DFT results

- perovskite CaTiO3 with 2 Y for Ti and 1 O vacancy in 8 formula units, lowest arrangement found, stress-free, space group P1, pseudocubic axes a ≤ b ≤ c: PBEsol (remark: not checked against measurements; the cell is polar, so this may be a frozen ferroelectric's response; includes local shifts around the defects) polarization estimated from nominal ionic charges 21.1 μC cm⁻²
- isolated system of one neutral manganese atom and one neutral palladium atom, lowest electronic state found, head-on collision, by centre-of-mass energy: scalar-relativistic r2SCAN (remark: not checked against measurements) minimum internuclear distance at a collision energy of 1000 eV 0.602 Å, minimum internuclear distance at a collision energy of 3000 eV 0.4227 Å
- O-site H (H_O) in a low-density amorphous InGaZnO4 model (4.75 g/cm³), charge -1, with H bonded to Ga at 1.60 Å, Zn at 1.77 Å, and 2.76 Å from the nearest O: r²SCAN (remark: a learned potential made the glass; this method's wavenumbers just missed their lab check) highest harmonic wavenumber of H 1778 cm^-1, net charge on H by Bader partitioning -0.40 e
- amorphous 2:2:1 indium-gallium-zinc oxide, O atom (bonded to 2 In and 1 Ga; 2.64 Å from the defect) at interstitial H (charge +1; as a hydroxyl; nearest metals Ga at 2.3 Å, Zn at 2.6 Å, Ga at 2.9 Å, In at 3.1 Å and Ga at 3.2 Å): LAK on r2SCAN geometries (remark: such values missed their lab check; a learned potential made the glass; includes a lasting rearrangement of the glass) ¹⁷O quadrupole coupling C_Q (eQV_zz/h) 3.62 MHz
- 4H hexagonal PrAlO3, stress-free, space group P31c: HSE06 on r2SCAN+rVV10 geometries (remark: not checked against measurements; the 4H hexagonal cell's phonons weren't tested; 4f levels left out) calculated electronic band gap 5.41 eV
- Si-terminated tetragonal WSi2(112) with an adlayer of W atoms, 1.24 nm² cell: optB88-vdW//rev-vdW-DF2 (remark: not checked against measurements; the surface itself rearranges; at best metastable in rev-vdW-DF2; lies above a mixture of thinner and denser layers in rev-vdW-DF2) ΔE_f per adsorbate at 6.4 nm^-2 vs. W(s), mean 1.07 eV
- the gas-phase dissociative ionization e⁻ + Ga(NCO) → Ga + NCO⁺ + 2 e⁻: ωB97M-V//ωB97X-D3(BJ) (remark: not checked against measurements) thermochemical onset at 0 K 16.27 eV
- V_O defect in the interface region of a-SiO2 on a-InGaZnO4, 4.3 Å into the amorphous InGaZnO4 from interface 2, at a site bonded to 4 Zn: TASK (remark: one site in one model; shallow levels aren't counted; a nearby site is lower; a lower state of another sort isn't counted; includes a wider rearrangement of the stack; a lower structure may be missing) equilibrium charge state for E_F = E_VBM of a-InGaZnO4 2 e, most stable charge state when E_F lies at the CBM of a-InGaZnO4 0.00 e
- the reaction AlHBr* → AlBr* + H* on Mo(110): optB88-vdW//rev-vdW-DF2 (remark: the same calculation in rev-vdW-DF2 missed its lab check; a bond is so stretched that an adsorbate may be little more than its pieces) forward barrier E_a,fwd, referenced to the adsorbed reactant 0.15 eV
- F⁻ pathway for Si–O cleavage of the SiO_xN_y model cluster Si(OSiH3)2(NH2)-OSiH3 in water, 3 further explicit waters, etchant at 1 mol/L, associative path: ωB97M-V/SMD//B3LYP-D4 (remark: this method missed its lab check; in ωB97M-V/SMD it lies below a neighboring minimum, so is no barrier from that side) ΔG‡(TS1) vs. separated reactants (Si–F formation, 25 °C) 33.8 kJ mol⁻¹
- the aqueous cleavage of the Si-Si bond of Si(SiH3)(OH)F-SiH3 (a cluster model of silicon) by HF, 3 further explicit waters, etchant at 1 mol/L, associative path: ωB97M-V/SMD//B3LYP-D4 (remark: this method missed its lab check) electronic energy of the pre-reaction complex with respect to the separated reactants -32.5 kJ mol⁻¹, electronic energy of the first transition state (Si–F bond formation with 2 hydrogen transfers) with respect to the isolated reactants -22.0 kJ mol⁻¹, electronic energy of INT1 (adduct) relative to the isolated reactants -39.1 kJ mol⁻¹, electronic energy of transition state 2, where the silicon–silicon bond breaks, relative to infinitely separated reactants 18.9 kJ mol⁻¹, electronic energy of IM2 (bond cleaved, new group attached to the centre) with respect to the isolated reactants 16.3 kJ mol⁻¹, electronic energy change from the separated reactants to transition state 3 (hydrogen transfer) 15.3 kJ mol⁻¹
- amorphous indium zinc oxide with an atomic In:Zn ratio of 1:3, O atom (bonded to 2 In and 1 Zn at 1.94 to 2.16 Å), defect-free, quenched sample 2: r²SCAN (remark: such values missed their lab check; a learned potential made the glass) ¹⁷O quadrupole coupling C_Q (eQV_zz/h) 4.49 MHz, EFG tensor asymmetry 0.55
- OH-terminated α-cristobalite SiO2(101) bearing 4.9 single Si–OH groups per square nanometer, C atom (in C2H2; bonded to H and C, and to Si of the surface) of reacted C2H2 (turned into C2H3O (with OH from the slab, on Si)), coverage 0.61 per nm²: HSE06 ΔSCF on r2SCAN+rVV10 geometries (remark: its lab check passed, but had no case like this; other products may be lower) C 1s XPS peak position on a binding-energy scale zeroed at the adsorbate-free surface's vacuum level and calibrated with one measured line 289.63 eV
- the reaction AlHI* → AlH* + I* on Al-terminated Al3Ta(110): r2SCAN+rVV10//rev-vdW-DF2 (remark: the same calculation in rev-vdW-DF2 missed its lab check) forward barrier E_a,fwd, referenced to the adsorbed reactant 0.53 eV
- Mg in place of one Si atom in the top plane of the Co/Si-terminated CoSi(100) surface: r2SCAN+rVV10 on rescaled rev-vdW-DF2 geometries (remark: the same calculation in rev-vdW-DF2 missed its lab check on pure metals; the slab may have a lower magnetic state; the clean slab may be magnetic) energy to replace one silicon atom with magnesium using the elemental solids as reservoirs 0.90 eV
- isolated system of one neutral phosphorus atom and one neutral technetium atom, lowest electronic state found, positive if the Tc end is positive: scalar-relativistic r2SCAN μ at 1.8 Å separation 1.62 D, μ at 2 Å separation 2.80 D